Formula, Space group, System, Functional, Remark, Result
Zr3Ti2Sb3S, P63/mcm, pair: Ti Zr, "PET-MAD, in a cluster expansion on structures that the potential relaxed and DFT didn't", -, order–disorder T_c (MLIP cluster expansion) 518 K; antisite fraction at 1000 K from an MLIP-based cluster expansion 35 %; chemical ordering energy from a cluster expansion fitted to a machine-learning potential 20 meV atom⁻¹
L21 Co2MnSi, -, pair: Co Mn, "PET-OMATPES, in a cluster expansion on structures that the potential relaxed and DFT didn't", or higher, order–disorder T_c (MLIP cluster expansion) 4000 K; complete disordering temperature (MLIP-based cluster expansion) 4000 K
Cu2CoMnS4, I-4, pair: Co Mn, "PET-OMATPES, in a cluster expansion on structures that the potential relaxed and DFT didn't", -, order–disorder T_c (MLIP cluster expansion) 277 K; complete disordering temperature (MLIP-based cluster expansion) 289 K; antisite fraction at 1000 K from an MLIP-based cluster expansion 50 %; chemical ordering energy from a cluster expansion fitted to a machine-learning potential 5 meV atom⁻¹